First-principles data

- Ru(CH3CH)Cp(CO)2 adsorbed on Ru(10-15): rev-vdW-DF2 (remark: this method missed its lab check; some starts fell apart, so it may be short-lived) formation energy w.r.t. Ru(s) + CH₄(g) + H₂O(g) + H₂(g) 7.70 eV
- oxygen adatom on (CH₃)₃CN-precovered molybdenum (110) (1.7 × 10¹⁴ (CH₃)₃CN per cm²), simulation cell of 1.75 nm² in the surface plane: optB88-vdW//rev-vdW-DF2 (remark: the same calculation in rev-vdW-DF2 missed its lab check on clean surfaces) reaction energy of formation from gaseous H₂O and gaseous H₂ -1.98 eV
- fluorine incorporated in place of oxygen in a low-density amorphous InGaZnO₄ network (mass density 5.24 g/cm³), at an O site with original bond lengths of 1.82 and 1.89 Å (Ga–O) and 2.03 Å (Zn–O), EF at the CBM, relative to ½F₂ and ½O₂: r²SCAN (remark: a learned potential made the glass; not checked against measurements; one site in one model; includes a lasting rearrangement of the glass) formation energy in charge state -1 0.57 eV
- RhCl(PF3) adsorbed on Rh(111) precovered with 4.0 CO per nm², 1.01 nm² cell: r2SCAN+rVV10//rev-vdW-DF2 (remark: the same calculation in rev-vdW-DF2 missed its lab check on clean surfaces; the slab's lower magnetic state isn't used) E_form (ref. Rh(s), HCl(g), HF(g), PH₃(g), H₂(g)) -3.70 eV, ΔΔE_ads vs. clean surface (positive = weaker binding) 0.16 eV